BaAg4Zn(11-21) slab [P-6m2]
functional: r²SCAN
specific surface energy: 0.7 J/m²

TiRe4N3 [P63/mmc]
functional: r²SCAN
ΔEf: -0.5 eV atom⁻¹